First-principles data

VZrO4 [P2/c]
functional: hybrid DFT (HSE06)
calculated energy separation between the highest filled and lowest empty states: 2.370 eV
highest spin moment of any atom: 0.981 Bohr magnetons

tavorite-type CoLiSO4F, neutral fluorine monovacancy (V_F), 32-atom host supercell
functional: DFT (PBEsol)
calculated energy separation between the highest filled and lowest empty states: 0.000 eV

Na8SbSe7 [Cm], long dopant–dopant distance
functional: hybrid DFT (HSE06)
calculated energy separation between the highest filled and lowest empty states: 0.041 eV

elemental silicon [Ia-3]
functional: mBEEF
calculated energy separation between the highest filled and lowest empty states: 0.000 eV

ordered Cd0.5Hg0.5S0.625Te0.375 [Pm], antimony-for-tellurium substitution (Sb_Te) (site 1 of 3), 1/6 substitution
functional: HSE03
calculated energy separation between the highest filled and lowest empty states: 0.000 eV

Nb2Cs5S4Br9 [Immm], neutral niobium monovacancy (V_Nb), 40-atom host supercell
functional: DFT (PBEsol)
calculated energy separation between the highest filled and lowest empty states: 0.346 eV

ordered InAs0.875Sb0.125 [P-4m2], titanium-for-indium substitution (Ti_In) (next to 3 As and 1 Sb), 1/16 substitution
functional: hybrid DFT (HSE06)
calculated energy separation between the highest filled and lowest empty states: 0.568 eV
total magnetic moment per cell: 1 Bohr magnetons
highest spin moment of any atom: 0.912 Bohr magnetons

AgScBaS2Se [Cmcm], cobalt-for-silver substitution (Co_Ag), 1/6 substitution
functional: AM05
calculated energy separation between the highest filled and lowest empty states: 0.000 eV

zinc orthosilicate-V, cobalt-for-zinc substitution (Co_Zn) (site 2 of 3), 1/8 substitution
functional: DFT (PBEsol)
calculated energy separation between the highest filled and lowest empty states: 0.261 eV

chalcopyrite ZnGeAs2 [I-42d], Na substituting for Ge, 25% Na
functional: DFT (PBEsol)
calculated energy separation between the highest filled and lowest empty states: 0.000 eV

Cu2CdGeTe4 [I-42m], Lu substituting for Cd, 1 in 4
functional: DFT (PBEsol)
calculated energy separation between the highest filled and lowest empty states: 0.000 eV
calculated widest gap in the density of states around EF: 0.211 eV

Ge7C [Imm2]
functional: optPBE-vdW
calculated energy separation between the highest filled and lowest empty states: 0.000 eV

Sn2Ge4SeTe5 [P1], neutral tellurium monovacancy (V_Te) (site 5 of 5), 24-atom host supercell
functional: hybrid DFT (HSE06)
calculated energy separation between the highest filled and lowest empty states: 0.077 eV

ordered In0.25Ga0.75Te0.25Se0.75 [P3m1], chlorine-for-selenium substitution (Cl_Se) (site 2 of 3), 1/12 substitution
functional: HSE06+D3(BJ)
calculated energy separation between the highest filled and lowest empty states: 0.000 eV

Al7P2As3Sb2 [R3m], neutral antisite aluminum on the arsenic sublattice (Al_As) (site 1 of 3), 56-atom host supercell
functional: optB86b-vdW
calculated energy separation between the highest filled and lowest empty states: 0.000 eV

HfSnGe2O7 [C2], gallium-for-germanium substitution (Ga_Ge), Ga doping level: 16.7%
functional: GW (G₀W₀@HSE06)
calculated energy separation between the highest filled and lowest empty states: 2.348 eV

In3PAs2 [P21], Mg substituting for In (site 2 of 3), 1 in 12
functional: DFT (PBEsol)
calculated energy separation between the highest filled and lowest empty states: 0.000 eV

Zn5Cd2S5Se2 [R3m], antimony-for-selenium substitution (Sb_Se) (next to 1 Cd and 3 Zn), Sb doping level: 25%
functional: hybrid DFT (HSE06)
calculated energy separation between the highest filled and lowest empty states: 0.000 eV

MoCa2N3 [P-1], carbon-for-nitrogen substitution (C_N) (site 2 of 3), 1/18 substitution
functional: hybrid DFT (HSE06)
calculated energy separation between the highest filled and lowest empty states: 1.105 eV
total magnetic moment per cell: 1 Bohr magnetons
highest spin moment of any atom: 0.189 Bohr magnetons

arsenic [P-3m1], neutral arsenic self-interstitial (As_i), 36-atom host supercell
functional: r²SCAN+D3(BJ)
calculated energy separation between the highest filled and lowest empty states: 0.000 eV

aluminium tetraoxycarbide [Cmc21], silver-for-aluminum substitution (Ag_Al) (site 1 of 3), 1/24 substitution
functional: evGW@r²SCAN
calculated energy separation between the highest filled and lowest empty states: 3.094 eV

Al5In2P4As3 [R3m], neutral antisite aluminum on the arsenic sublattice (Al_As) (site 3 of 3), 42-atom host supercell
functional: DFT (PBEsol)
calculated energy separation between the highest filled and lowest empty states: 0.000 eV

MgAl2O4 spinel [Fd-3m], Cu substituting for Al, 1 in 16
functional: GW (G₀W₀@r²SCAN)
calculated energy separation between the highest filled and lowest empty states: 4.163 eV

Ag3Ca3As2Sb [P31m]
functional: r²SCAN+SOC
calculated energy separation between the highest filled and lowest empty states: 0.100 eV